DFT (r2SCAN) run on rutile MgF2 (P4_2/mnm, No. 136), chlorine interstitial (Cl_i) (remark: the guest may have taken a host atom's site) finished: shortest Cl–F separation, defect charge +3 = 1.78 Å, shortest Cl–F separation, defect charge +2 = 1.78 Å